DFT results

Compound & Symmetry & Method & Result & measured \\
\hline
Tl$_3$LaO$_6$ & P2$_1$/m, no. 11 & HSE06 hybrid DFT & computed E$_g$ 1.26 eV & - \\
Y6Ge2PS3 & C2/m & r2SCAN meta-GGA & DOS at E$_F$ 0.18 per eV per atom & - \\
AgAsS$_3$ & Pnma, no. 62 & r2SCAN+rVV10 & m$_e$* along a 0.91 m₀; m$_e$* along b 1.2 m₀; electron mass parallel to the c-axis 2.2 m₀ & - \\
Y$_4$GaTe$_2$S & P2/m, no. 10 & r2SCAN+rVV10 & average interband dielectric loss factor ε″ over the 800–2500 nm band 14 & - \\
Ca$_2$NiPtO$_6$ & P2$_1$/c, no. 14 & r2SCAN+U & Fermi-level DOS projected onto Ca 3d orbitals (per eV per Ca atom) 0.052; Fermi-level DOS projected onto Ni 3d orbitals (per eV per Ni atom) 0.22; Fermi-level DOS projected onto Pt 5d orbitals (per eV per Pt atom) 1.21; Fermi-level DOS projected onto O 2p orbitals (per eV per O atom) 0.42 & - \\
AgRh$_4$Te$_8$ & F$\bar{4}$3m, no. 216 & r2SCAN+rVV10 & mean Bader charge on silver atoms 0.03 e; mean Bader charge on rhodium atoms -0.20 e; mean Bader charge on tellurium atoms 0.09 e & - \\
TcRu & P$\bar{6}$m2, no. 187 & r2SCAN meta-GGA & intraband plasma frequency 8.09 eV; rms electron group velocity at E$_F$ 6.48 ×10⁵ m/s; ρ·λ 5.05 ×10⁻¹⁶ Ω m²; minimum unscreened plasma frequency 7.89 eV; maximum plasma frequency 8.47 eV; resistivity–mean free path product along the best axis 4.48 ×10⁻¹⁶ Ω m² & - \\
Ni$_3$VSeS$_3$ & R3m, no. 160 & r2SCAN meta-GGA & bulk modulus B$_0$ 51 GPa & - \\
Li3Sn2Cl7 & Cmc21 & r2SCAN meta-GGA & E$_{form}$ -1.57 eV per atom & - \\
YAg$_2$BiS$_4$ & P2/m, no. 10 & r2SCAN with spin–orbit coupling & spin-splitting energy ΔE (VB) 0.00 meV; valence-band spin-splitting coefficient α 0.00 eV Å; conduction-band spin splitting Δ$_c$ 0.00 meV; k-linear conduction-band spin-splitting coefficient 0.00 eV Å & - \\
CaIrF$_6$·2H$_2$O & P2$_1$/c, no. 14 & r2SCAN meta-GGA & energy above hull (E$_{hull}$) 95 meV/atom; atomization energy per atom 4.09 eV per atom; crystal density 4.24 g/cm^3; formation energy per atom including spin-orbit coupling -1.994 eV per atom; E$_{coh}$ with spin-orbit coupling 4.05 eV per atom & - \\
RbLaSe$_4$ & P4/nbm, no. 125 & r2SCAN+rVV10 & energy above hull (E$_{hull}$) 7 meV/atom; atomization energy per atom 4.07 eV per atom; crystal density 5.01 g/cm^3 & - \\
Sc$_2$TaFe & P4mm, no. 99 & r2SCAN meta-GGA & magnetic moment 0.37 μB/atom & - \\
L11 silver antimony telluride & - & HSE06 hybrid DFT & computed E$_g$ 0.00 eV & AgSbTe2 (rocksalt, Fm-3m): band gap = 0.01 eV \\
CaMg2NpO6 & R3 & r2SCAN shifted to the HSE06 gap & n(0) 1.95; ion-clamped dielectric constant 3.80; real refractive index (589 nm) 1.99; long-wavelength refractive-index anisotropy 0.019; birefringence value (Δn) at λ = 589 nm 0.020; ν$_d$ 31 & - \\
C$_{30}$H$_{39}$N$_3$O$_7$ & P1, no. 1 & r2SCAN+rVV10 & energy above hull (E$_{hull}$) 157 meV/atom; atomization energy per atom 4.76 eV per atom; crystal density 1.33 g/cm^3 & - \\
RbBiZnS3 & P21/m & r2SCAN+rVV10 & m$_e$* along b 0.47 m₀; electron effective mass at 2° from [101] 0.49 m₀; electron effective mass at 3° from [10$\bar{1}$] 9.3 m₀ & - \\
RbMgSbS$_3$ & P2$_1$/m, no. 11 & r2SCAN+rVV10 shifted to the HSE06 gap & refractive index at 12° from [001] at a wavelength of 589 nm 2.21; principal refractive index at 589 nm (24° from a) 2.64; refractive index n along [010] at λ = 589 nm 2.78 & - \\
BaLaBi2Se6 & P21/c & r2SCAN+rVV10 & m$_e$* 0.34 m₀ & - \\
Ti$_2$V$_2$Ni & I4/mmm, no. 139 & r2SCAN meta-GGA & mean Bader basin volume V$_{Bader}$ of Ti 11.3 Å3; mean Bader basin volume V$_{Bader}$ of V 14.8 Å3; mean Bader basin volume V$_{Bader}$ of Ni 17.9 Å3 & - \\
AgZnSb & C2/m & r2SCAN meta-GGA & mean Bader charge on silver atoms -0.01 e; mean Bader charge on zinc atoms 0.34 e; mean Bader charge on antimony atoms -0.33 e & - \\
Y2VO4(AsO4) & I-4m2 & r2SCAN shifted to the HSE06 gap & n(0) 1.91; ion-clamped dielectric constant 3.64; real refractive index (589 nm) 1.94; long-wavelength refractive-index anisotropy 0.137; birefringence value (Δn) at λ = 589 nm 0.147; ν$_d$ 36 & - \\
Ti$_2$WCu & Fm$\bar{3}$m, no. 225 & r2SCAN meta-GGA & wavelength at the reflectance minimum 480 nm; reflectance at the dip 51 % & - \\
Rb$_2$Sr$_2$NpO$_6$ & C2/m, no. 12 & r2SCAN meta-GGA & energy above hull (E$_{hull}$) 13 meV/atom; atomization energy per atom 5.20 eV per atom; crystal density 5.12 g/cm^3; formation energy per atom including spin-orbit coupling -2.818 eV per atom & - \\